DFT results

Calculations on ordered EuMg0.5Zn0.5Al3 in #21 with GGA-PBEsol yield an energy of mixing from EuMgAl3 and EuZnAl3 in the I-4m2 structure of 4.065 meV/atom, a Poisson's ratio (Hill average) of 0.226, a longitudinal speed of sound in a polycrystal of 5.054 km/s, a transverse speed of sound in a polycrystal of 3.006 km/s and an elastic Debye temperature of 360.7 K.